Cs3CeAc3S8 [R-3m] was studied in r2SCAN+rVV10, where its nearest neighbours (Ce–S) equals 2.76 Å, its nearest neighbours (Ac–S) equals 2.98 Å and its nearest neighbours (Cs–S) equals 3.54 Å.

C24H26N4O4 [P-1] was studied in r2SCAN+rVV10, where its nearest neighbours (C–H) equals 1.08 Å, its nearest neighbours (C–N) equals 1.30 Å, its nearest neighbours (C–O) equals 1.35 Å and its nearest neighbours (C–C) equals 1.38 Å.

C16H20Cl2NiO10 [P-1] was studied in r2SCAN+rVV10, where its nearest neighbours (H–O) equals 0.98 Å, its nearest neighbours (H–C) equals 1.08 Å, its nearest neighbours (C–O) equals 1.26 Å, its nearest neighbours (C–C) equals 1.38 Å, its nearest neighbours (C–Cl) equals 1.73 Å and its nearest neighbours (Ni–O) equals 2.03 Å.

Within r²SCAN, LaCeGe4 [I-4m2] is found to have a nearest neighbours (Ge–Ge) of 2.51 Å, a nearest neighbours (Ce–Ge) of 3.27 Å and a nearest neighbours (La–Ge) of 3.29 Å.

BaAgAuGa2 [Imm2] was studied in r²SCAN, where its nearest neighbours (Ag–Ga) equals 2.61 Å, its nearest neighbours (Au–Ga) equals 2.62 Å, its nearest neighbours (Ga–Ga) equals 2.68 Å and its nearest neighbours (Ba–Ag) equals 3.47 Å.

BiSn4Te5 [I4/m] was studied in r2SCAN+rVV10, where its nearest neighbours (Sn–Te) equals 3.16 Å and its nearest neighbours (Bi–Te) equals 3.18 Å.

Within r²SCAN, YNiZn [Pnma] is found to have a nearest neighbours (Ni–Zn) of 2.54 Å and a nearest neighbours (Y–Ni) of 2.83 Å.

Within r2SCAN+rVV10, Bi2MgSe4 [R-3m] is found to have a nearest neighbours (Mg–Se) of 2.77 Å and a nearest neighbours (Bi–Se) of 2.83 Å.

Within r²SCAN, CuInGa2 [Cmcm] is found to have a nearest neighbours (Cu–Ga) of 2.56 Å and a nearest neighbours (Cu–In) of 2.65 Å.

GdFeON [Pca21] was studied in r²SCAN, where its nearest neighbours (Fe–N) equals 1.88 Å and its nearest neighbours (Gd–O) equals 2.23 Å.

La3NiPt2Zn3 [P-62m] was studied in r²SCAN, where its nearest neighbours (Ni–Zn) equals 2.57 Å, its nearest neighbours (Pt–Zn) equals 3.00 Å and its nearest neighbours (La–Pt) equals 3.01 Å.

Co3Rh2Pt2 [C2/m] was studied in r²SCAN, where its nearest neighbours (Co–Pt) equals 2.54 Å and its nearest neighbours (Co–Rh) equals 2.60 Å.